Computed values

1. YRh2Bi2 (Pmmn), (010) slab, d_slab = 9.5 Å: TM calculated bandgap 0.00 eV